Computed values

amorphous In-Zn oxide (In:Zn = 1:3), O atom (neighbours Zn at 1.98 Å (which has 3 O), Zn at 1.99 Å (5 O), Zn at 2.00 Å (5 O), Zn at 2.01 Å (4 O); 2.72 Å from the defect) at an O vacancy holding two H (charge +1; as two H on metals; the missing O was bonded to 1 In and 3 Zn; nearest metals Zn at 1.9 Å, Zn at 2.1 Å, Zn at 2.2 Å, In at 2.4 Å and Zn at 3.0 Å); r²SCAN (remark: a learned potential made the glass; the structure isn't a minimum in HSE06; this form is never the stable one in HSE06); A_iso(¹⁷O) -10.4 MHz; smallest-magnitude ¹⁷O A-tensor principal component 1.2 MHz; ¹⁷O hyperfine principal value (intermediate in magnitude) 1.3 MHz; principal ¹⁷O HFCC (largest in magnitude) -33.6 MHz
low-density amorphous InGaZnO₄ (5.24 g/cm³), O atom (neighbours Ga at 1.87 Å (which has 4 O), Ga at 1.88 Å (3 O), In at 2.12 Å (5 O); 3.14 Å from the defect) at an O vacancy holding one H (charge 0; as H on metal; the missing O was bonded to 1 Ga and 2 Zn; nearest metals Ga at 1.8 Å, Zn at 1.9 Å, Zn at 2.1 Å, Zn at 2.8 Å and Zn at 3.8 Å); HSE06 on r2SCAN geometries (remark: not checked against measurements; a learned potential made the glass; it may ionize in a larger cell; this form is never the stable one in HSE06); A_iso(¹⁷O) -43.7 MHz; smallest-magnitude ¹⁷O A-tensor principal component -38.7 MHz; ¹⁷O hyperfine principal value (intermediate in magnitude) -39.0 MHz; principal ¹⁷O HFCC (largest in magnitude) -53.5 MHz
a-Ga-Zn-O (cation ratio Ga:Zn = 1:2), O atom (neighbours Ga at 1.85 Å (which has 4 O), Zn at 1.95 Å (4 O), Zn at 1.97 Å (4 O); 4.94 Å from the defect) at an O vacancy holding one H (charge 0; as H on metal; the missing O was bonded to 4 Zn; nearest metals Zn at 1.7 Å, Zn at 2.0 Å, Zn at 2.3 Å, Zn at 2.7 Å and Zn at 3.2 Å); r²SCAN (remark: not checked against measurements; a learned potential made the glass; it may ionize in a larger cell; this form is never the stable one in HSE06); A_iso(¹⁷O) -71.4 MHz; smallest-magnitude ¹⁷O A-tensor principal component -62.2 MHz; ¹⁷O hyperfine principal value (intermediate in magnitude) -62.3 MHz; principal ¹⁷O HFCC (largest in magnitude) -89.9 MHz
a-In-Ga-O (cation ratio In:Ga = 1:5), O atom (neighbours Ga at 1.89 Å (which has 4 O), Ga at 1.89 Å (4 O), Ga at 1.94 Å (3 O); 3.2 Å from the defect) at an O vacancy holding one H (charge 0; as H on metal; the missing O was bonded to 1 In and 2 Ga; nearest metals Ga at 1.8 Å, Ga at 2.0 Å, In at 2.1 Å, Ga at 3.6 Å and Ga at 3.6 Å); HSE06 on r2SCAN geometries (remark: not checked against measurements; a learned potential made the glass; it may ionize in a larger cell; this form is never the stable one in HSE06); A_iso(¹⁷O) -98.0 MHz; smallest-magnitude ¹⁷O A-tensor principal component -90.0 MHz; ¹⁷O hyperfine principal value (intermediate in magnitude) -91.0 MHz; principal ¹⁷O HFCC (largest in magnitude) -114 MHz
non-crystalline In–Ga–Zn oxide with [In]:[Ga]:[Zn] = 1:1:4, O atom (neighbours Ga at 1.94 Å (which has 3 O), Zn at 1.98 Å (4 O), Ga at 2.08 Å (5 O), In at 2.22 Å (5 O); 2.76 Å from the defect) at an O vacancy (charge +1; the missing O was bonded to 1 Ga and 3 Zn; nearest metals Ga at 1.7 Å, Zn at 1.7 Å, Zn at 2.2 Å, Zn at 2.6 Å and Zn at 2.9 Å); HSE06 on r2SCAN geometries (remark: not checked against measurements; a learned potential made the glass; this form is never the stable one in HSE06); A_iso(¹⁷O) -25.0 MHz; smallest-magnitude ¹⁷O A-tensor principal component -15.0 MHz; ¹⁷O hyperfine principal value (intermediate in magnitude) -15.2 MHz; principal ¹⁷O HFCC (largest in magnitude) -44.6 MHz
amorphous In-Ga-Zn oxide (In:Ga:Zn = 1:2:1), O atom (neighbours Ga at 1.89 Å (which has 4 O), Zn at 2.06 Å (4 O), In at 2.13 Å (6 O), Zn at 2.28 Å (5 O); 2.31 Å from the defect) at interstitial H (charge 0; as H on metal; nearest metals Zn at 1.7 Å, Ga at 2.3 Å, Ga at 2.6 Å, Ga at 2.9 Å and Ga at 3.0 Å); LAK on r2SCAN geometries (remark: a learned potential made the glass; this form is never the stable one in HSE06); A_iso(¹⁷O) -61.1 MHz; smallest-magnitude ¹⁷O A-tensor principal component -42.7 MHz; ¹⁷O hyperfine principal value (intermediate in magnitude) -43.2 MHz; principal ¹⁷O HFCC (largest in magnitude) -97.3 MHz
a-Ga-Zn-O (cation ratio Ga:Zn = 5:1), O atom (neighbours Ga at 1.84 Å (which has 4 O), Ga at 1.87 Å (5 O), Ga at 1.96 Å (3 O); 2.93 Å from the defect) at an O vacancy holding one H (charge 0; as H on metal; the missing O was bonded to 3 Ga; nearest metals Ga at 1.8 Å, Ga at 2.0 Å, Ga at 2.1 Å, Ga at 3.2 Å and Ga at 3.4 Å); LAK on r2SCAN geometries (remark: not checked against measurements; a learned potential made the glass; it may ionize in a larger cell; this form is never the stable one in HSE06); A_iso(¹⁷O) -128 MHz; smallest-magnitude ¹⁷O A-tensor principal component -121 MHz; ¹⁷O hyperfine principal value (intermediate in magnitude) -122 MHz; principal ¹⁷O HFCC (largest in magnitude) -142 MHz
a-In-Ga-O (cation ratio In:Ga = 2:1), O atom (neighbours Ga at 1.84 Å (which has 3 O), In at 2.10 Å (6 O), In at 2.11 Å (5 O); 3.34 Å from the defect) at an O vacancy (charge +1; the missing O was bonded to 2 In and 2 Ga; nearest metals Ga at 1.8 Å, In at 2.5 Å, Ga at 2.6 Å, In at 2.8 Å and Ga at 3.4 Å); r²SCAN (remark: not checked against measurements; a learned potential made the glass; it may ionize in a larger cell; this form is never the stable one in HSE06); A_iso(¹⁷O) -46.4 MHz; smallest-magnitude ¹⁷O A-tensor principal component -40.4 MHz; ¹⁷O hyperfine principal value (intermediate in magnitude) -40.9 MHz; principal ¹⁷O HFCC (largest in magnitude) -57.9 MHz
amorphous Ga₂O₃, O atom (neighbours Ga at 1.83 Å (which has 4 O), Ga at 1.92 Å (3 O), Ga at 1.92 Å (5 O); 3.17 Å from the defect) at an O vacancy (charge +1; the missing O was bonded to 2 Ga; nearest metals Ga at 1.9 Å, Ga at 2.9 Å, Ga at 3.1 Å, Ga at 3.4 Å and Ga at 3.5 Å); r²SCAN (remark: not checked against measurements; a learned potential made the glass; this form is never the stable one in HSE06); A_iso(¹⁷O) -84.0 MHz; smallest-magnitude ¹⁷O A-tensor principal component -72.0 MHz; ¹⁷O hyperfine principal value (intermediate in magnitude) -73.0 MHz; principal ¹⁷O HFCC (largest in magnitude) -108 MHz
amorphous In-Ga-Zn oxide (In:Ga:Zn = 1:1:2), O atom (neighbours In at 2.11 Å (which has 4 O), Zn at 2.18 Å (4 O), Zn at 2.23 Å (5 O), In at 2.28 Å (5 O); 2.64 Å from the defect) at an O vacancy (charge +1; the missing O was bonded to 2 In and 1 Ga; nearest metals Ga at 1.8 Å, In at 2.2 Å, In at 2.2 Å, Ga at 3.3 Å and Ga at 3.5 Å); HSE06 on r2SCAN geometries (remark: not checked against measurements; a learned potential made the glass; it may ionize in a larger cell; this form is never the stable one in HSE06); A_iso(¹⁷O) -68.0 MHz; smallest-magnitude ¹⁷O A-tensor principal component -56.9 MHz; ¹⁷O hyperfine principal value (intermediate in magnitude) -58.4 MHz; principal ¹⁷O HFCC (largest in magnitude) -88.7 MHz
non-crystalline In–Ga–Zn oxide with [In]:[Ga]:[Zn] = 3:1:1, O atom (neighbours In at 2.07 Å (which has 3 O), Zn at 2.09 Å (4 O), In at 2.12 Å (5 O), In at 2.23 Å (6 O); 3.03 Å from the defect) at an O vacancy (charge +1; the missing O was bonded to 2 In and 1 Zn; nearest metals In at 1.5 Å, In at 2.5 Å, Zn at 2.7 Å, Ga at 3.2 Å and In at 3.5 Å); r²SCAN (remark: not checked against measurements; a learned potential made the glass; this form is never the stable one in HSE06); A_iso(¹⁷O) -55.8 MHz; smallest-magnitude ¹⁷O A-tensor principal component -41.3 MHz; ¹⁷O hyperfine principal value (intermediate in magnitude) -41.6 MHz; principal ¹⁷O HFCC (largest in magnitude) -84.4 MHz
amorphous In-Ga-Zn oxide (In:Ga:Zn = 1:4:1), O atom (neighbours Ga at 1.91 Å (which has 4 O), Zn at 1.99 Å (5 O), Ga at 2.02 Å (5 O), Zn at 2.14 Å (4 O); 2.33 Å from the defect) at an O vacancy holding two H (charge +1; as two H on metals; the missing O was bonded to 3 Ga and 1 Zn; nearest metals Ga at 1.8 Å, Ga at 2.0 Å, Ga at 2.4 Å, Zn at 2.5 Å and Ga at 3.5 Å); HSE06 on r2SCAN geometries (remark: a learned potential made the glass; the structure isn't a minimum in HSE06; this form is never the stable one in HSE06); A_iso(¹⁷O) -51.6 MHz; smallest-magnitude ¹⁷O A-tensor principal component -31.7 MHz; ¹⁷O hyperfine principal value (intermediate in magnitude) -31.9 MHz; principal ¹⁷O HFCC (largest in magnitude) -91.1 MHz
non-crystalline In–Ga–Zn oxide with [In]:[Ga]:[Zn] = 5:1:6, O atom (neighbours Zn at 2.05 Å (which has 4 O), In at 2.09 Å (5 O), In at 2.19 Å (4 O); 2.15 Å from the defect) at an O vacancy (charge +1; the missing O was bonded to 4 In; nearest metals In at 1.7 Å, In at 2.2 Å, In at 2.3 Å, In at 2.4 Å and Zn at 3.7 Å); r²SCAN (remark: not checked against measurements; a learned potential made the glass; it may ionize in a larger cell; this form is never the stable one in HSE06); A_iso(¹⁷O) -81.0 MHz; smallest-magnitude ¹⁷O A-tensor principal component -71.0 MHz; ¹⁷O hyperfine principal value (intermediate in magnitude) -71.0 MHz; principal ¹⁷O HFCC (largest in magnitude) -99.0 MHz
a-Ga-Zn-O (cation ratio Ga:Zn = 1:1), O atom (neighbours Ga at 1.84 Å (which has 4 O), Ga at 1.86 Å (3 O), Zn at 2.02 Å (4 O); 3.1 Å from the defect) at an O vacancy (charge +1; the missing O was bonded to 2 Ga and 1 Zn; nearest metals Ga at 1.7 Å, Ga at 2.9 Å, Zn at 3.0 Å, Ga at 3.0 Å and Ga at 3.7 Å); LAK on r2SCAN geometries (remark: not checked against measurements; a learned potential made the glass; this form is never the stable one in HSE06); A_iso(¹⁷O) -75.8 MHz; smallest-magnitude ¹⁷O A-tensor principal component -65.2 MHz; ¹⁷O hyperfine principal value (intermediate in magnitude) -65.3 MHz; principal ¹⁷O HFCC (largest in magnitude) -96.8 MHz
amorphous In-Ga-Zn oxide (In:Ga:Zn = 2:1:2), O atom (neighbours Zn at 2.05 Å (which has 4 O), In at 2.16 Å (5 O), In at 2.28 Å (5 O), In at 2.38 Å (5 O); 2.35 Å from the defect) with the most spin in its sphere at interstitial H (charge 0; as H on metal; nearest metals Zn at 1.7 Å, In at 2.0 Å, Zn at 3.1 Å, In at 3.2 Å and Ga at 3.3 Å); LAK on r2SCAN geometries (remark: a learned potential made the glass; the structure isn't a minimum in HSE06; this form is never the stable one in HSE06); A_iso(¹⁷O) -41.0 MHz; smallest-magnitude ¹⁷O A-tensor principal component -9.0 MHz; ¹⁷O hyperfine principal value (intermediate in magnitude) -9.0 MHz; principal ¹⁷O HFCC (largest in magnitude) -104 MHz
amorphous In-Ga oxide (In:Ga = 3:1), O atom (neighbours In at 2.06 Å (which has 5 O), In at 2.07 Å (5 O), In at 2.14 Å (5 O); 1.8 Å from the defect) at an O vacancy holding one H (charge 0; as H on metal; the missing O was bonded to 4 In; nearest metals In at 1.9 Å, In at 2.0 Å, In at 2.4 Å, In at 3.8 Å and In at 3.8 Å); r²SCAN (remark: not checked against measurements; a learned potential made the glass; it may ionize in a larger cell; this form is never the stable one in HSE06); A_iso(¹⁷O) -46.8 MHz; smallest-magnitude ¹⁷O A-tensor principal component -40.5 MHz; ¹⁷O hyperfine principal value (intermediate in magnitude) -41.2 MHz; principal ¹⁷O HFCC (largest in magnitude) -58.6 MHz
non-crystalline In–Ga–Zn oxide with [In]:[Ga]:[Zn] = 2:3:1, O atom (neighbours Ga at 1.83 Å (which has 3 O), In at 2.22 Å (5 O), In at 2.26 Å (6 O); 3.17 Å from the defect) at an O vacancy (charge +1; the missing O was bonded to 2 Ga and 1 Zn; nearest metals Ga at 1.8 Å, Ga at 1.8 Å, Zn at 2.7 Å, Ga at 3.5 Å and Zn at 3.5 Å); r²SCAN (remark: not checked against measurements; a learned potential made the glass; this form is never the stable one in HSE06); A_iso(¹⁷O) -30.2 MHz; smallest-magnitude ¹⁷O A-tensor principal component -4.8 MHz; ¹⁷O hyperfine principal value (intermediate in magnitude) -5.5 MHz; principal ¹⁷O HFCC (largest in magnitude) -80.2 MHz
non-crystalline In–Ga–Zn oxide with [In]:[Ga]:[Zn] = 3:1:2, O atom (neighbours Ga at 1.82 Å (which has 4 O), Ga at 1.90 Å (5 O), In at 2.40 Å (6 O), In at 2.45 Å (4 O); 2.19 Å from the defect) at an O vacancy (charge +1; the missing O was bonded to 2 In, 1 Ga and 1 Zn; nearest metals In at 1.7 Å, In at 1.9 Å, Ga at 2.2 Å, Zn at 3.0 Å and Ga at 3.4 Å); LAK on r2SCAN geometries (remark: not checked against measurements; a learned potential made the glass; it may ionize in a larger cell; this form is never the stable one in HSE06); A_iso(¹⁷O) -78.0 MHz; smallest-magnitude ¹⁷O A-tensor principal component -64.0 MHz; ¹⁷O hyperfine principal value (intermediate in magnitude) -65.0 MHz; principal ¹⁷O HFCC (largest in magnitude) -105 MHz
amorphous In-Ga-Zn oxide (In:Ga:Zn = 1:3:2), O atom (neighbours Ga at 1.83 Å (which has 3 O), Ga at 1.83 Å (4 O), In at 2.19 Å (5 O); 3.41 Å from the defect) at an O vacancy holding one H (charge 0; as H on metal; the missing O was bonded to 1 In and 2 Ga; nearest metals Ga at 1.6 Å, Ga at 1.9 Å, In at 2.5 Å, Zn at 3.3 Å and In at 3.5 Å); HSE06 on r2SCAN geometries (remark: not checked against measurements; a learned potential made the glass; it may ionize in a larger cell; this form is never the stable one in HSE06); A_iso(¹⁷O) -46.1 MHz; smallest-magnitude ¹⁷O A-tensor principal component -35.6 MHz; ¹⁷O hyperfine principal value (intermediate in magnitude) -36.1 MHz; principal ¹⁷O HFCC (largest in magnitude) -66.5 MHz
amorphous Ga-Zn oxide (Ga:Zn = 1:5), O atom (neighbours Zn at 1.94 Å (which has 4 O), Zn at 1.97 Å (3 O), Zn at 2.04 Å (4 O), Zn at 2.06 Å (4 O); 3.19 Å from the defect) at an O vacancy holding one H (charge 0; as H on metal; the missing O was bonded to 4 Zn; nearest metals Zn at 1.9 Å, Zn at 1.9 Å, Zn at 1.9 Å, Zn at 2.7 Å and Zn at 2.9 Å); LAK on r2SCAN geometries (remark: not checked against measurements; a learned potential made the glass; it may ionize in a larger cell; this form is never the stable one in HSE06); A_iso(¹⁷O) -44.9 MHz; smallest-magnitude ¹⁷O A-tensor principal component -36.7 MHz; ¹⁷O hyperfine principal value (intermediate in magnitude) -37.1 MHz; principal ¹⁷O HFCC (largest in magnitude) -60.9 MHz
amorphous In-Zn oxide (In:Zn = 1:5), O atom (neighbours Zn at 1.92 Å (which has 4 O), Zn at 1.99 Å (4 O), Zn at 2.01 Å (4 O), In at 2.21 Å (5 O); 2.47 Å from the defect) at interstitial H (charge 0; as H on metal; nearest metals Zn at 1.7 Å, Zn at 1.8 Å, Zn at 2.9 Å, Zn at 3.2 Å and Zn at 3.2 Å); r²SCAN (remark: a learned potential made the glass; this form is never the stable one in HSE06); A_iso(¹⁷O) -29.2 MHz; smallest-magnitude ¹⁷O A-tensor principal component -12.9 MHz; ¹⁷O hyperfine principal value (intermediate in magnitude) -13.1 MHz; principal ¹⁷O HFCC (largest in magnitude) -61.6 MHz
non-crystalline In–Ga–Zn oxide with [In]:[Ga]:[Zn] = 1:3:6, O atom (neighbours Zn at 1.96 Å (which has 3 O), Zn at 1.96 Å (4 O), Zn at 1.98 Å (4 O), Zn at 2.14 Å (5 O); 3.2 Å from the defect) at an O vacancy holding one H (charge 0; as H on metal; the missing O was bonded to 1 In, 1 Ga and 2 Zn; nearest metals Zn at 1.7 Å, Zn at 1.9 Å, Ga at 2.2 Å, In at 2.3 Å and Zn at 2.8 Å); LAK on r2SCAN geometries (remark: not checked against measurements; a learned potential made the glass; it may ionize in a larger cell; this form is never the stable one in HSE06); A_iso(¹⁷O) -73.8 MHz; smallest-magnitude ¹⁷O A-tensor principal component -64.8 MHz; ¹⁷O hyperfine principal value (intermediate in magnitude) -64.9 MHz; principal ¹⁷O HFCC (largest in magnitude) -91.8 MHz
amorphous In-Ga oxide (In:Ga = 1:1), O atom (neighbours Ga at 1.87 Å (which has 4 O), In at 2.12 Å (5 O), In at 2.13 Å (4 O); 2.33 Å from the defect) at an O vacancy (charge +1; the missing O was bonded to 2 In and 1 Ga; nearest metals Ga at 1.7 Å, In at 1.9 Å, In at 2.7 Å, Ga at 3.1 Å and Ga at 3.2 Å); r²SCAN (remark: not checked against measurements; a learned potential made the glass; this form is never the stable one in HSE06); A_iso(¹⁷O) -47.0 MHz; smallest-magnitude ¹⁷O A-tensor principal component -34.7 MHz; ¹⁷O hyperfine principal value (intermediate in magnitude) -35.0 MHz; principal ¹⁷O HFCC (largest in magnitude) -71.2 MHz
non-crystalline In–Ga–Zn oxide with [In]:[Ga]:[Zn] = 5:1:3, O atom (neighbours Zn at 1.96 Å (which has 4 O), In at 2.09 Å (6 O), In at 2.17 Å (3 O), In at 2.55 Å (6 O); 4.23 Å from the defect) at an O vacancy holding one H (charge 0; as H on metal; the missing O was bonded to 2 In, 1 Ga and 1 Zn; nearest metals Ga at 2.0 Å, In at 2.1 Å, In at 2.2 Å, Zn at 2.4 Å and In at 3.4 Å); r²SCAN (remark: not checked against measurements; a learned potential made the glass; this form is never the stable one in HSE06); A_iso(¹⁷O) -28.1 MHz; smallest-magnitude ¹⁷O A-tensor principal component -17.7 MHz; ¹⁷O hyperfine principal value (intermediate in magnitude) -17.9 MHz; principal ¹⁷O HFCC (largest in magnitude) -48.8 MHz